Simulation summary

Q: What does DFT (PBEsol) give for trigonal Hf₂CN₄ (P3̄m1, trigonal) (-2% uniaxial deformation along [0001])?
A: The volume is 12.1 Å3/atom.